[hybrid DFT (HSE06)] SrCaAl2O5 in Cm: volume = 11.9 Å³/atom
[DFT (r2SCAN)] Pb7F12Cl2 in P-6, neutral missing F atom (7-fold site), periodic cell with 42 atoms: theoretical widest gap near the Fermi level = 2.773 eV, theoretical gap between filled and empty levels = 0.936 eV
[WC] Cu10RhIn in Cm: density of states within about 0.4 eV of the Fermi level = 0.359 states/eV per atom
[DFT-PBEsol] PdSrP in P213, In at the Pd position, 1 out of 8: density of states within about 0.4 eV of the Fermi level = 0.390 states/eV per atom
[DFT-PBEsol] Ni14Pt2CoMnPd6 in Fmm2: mean distance from Mn to its 12 nearest neighbours = 2.594 Å
[AM05] Nb2Pd in I4/mcm, (101) surface, 7.9 Å film: density of states within about 0.2 eV of the Fermi level = 1.122 states/eV per atom
[DFT (r2SCAN)] Ti10Al3Sb3 in P-62m, neutral Sb vacancy, 32-atom cell, from the pure elements: formation energy = 4.16 eV
[MACE-MPA-0 (machine-learned potential)] SrSnGeO5 in C2/c, neutral Sn vacancy, 32-atom cell, from the pure elements (remark: doubtful): formation energy = 11.20 eV
[DFT (r2SCAN)] Mn3Ta2Hf in P4/mmm, (1 1 0) surface plane, thickness t = 6.5 Å: surface energy = 2.46 J/m2
[Stillinger-Weber (force field)] CdHgZn3Te5 in R3m: lowest optical phonon at the zone centre (negative if imaginary) = 27.09 cm⁻¹
[vdW-DF-C09] NiCu2AsS4 in I-42m, (1 0 0) surface plane, thickness t = 5.2 Å: density of states within about 0.2 eV of the Fermi level = 0.351 states/eV per atom
[rVV10] 6R-tantalum(IV) sulfide in R3m, In at the Ta position (site 1 of 2), 1 out of 8: density of states within about 0.4 eV of the Fermi level = 0.473 states/eV per atom